Compound & Space group & Functional & Result \\
\hline
intermetallic Sc$_{2}$Ni$_{2}$Al & C2/c & DFT (r2SCAN) & average Bader charge of Sc 1.50 e; average Bader charge of Ni -1.84 e; average Bader charge of Al 0.67 e \\
sodium uranium molybdenum oxide (Na$_{6}$U$_{2}$Mo$_{4}$O$_{21}$) & P$\bar{1}$ & DFT (r2SCAN) & electron density-of-states effective mass 23 m₀; CB effective density of states at 300 K 2.8e+21 cm^-3; CB1–CB2 separation 0.04 eV; effective mass of a hole (m*$_{h}$) 14 m₀; m$_{h}$* (DOS) 11 m₀; effective valence band density of states (300 K) 9.5e+20 cm^-3 \\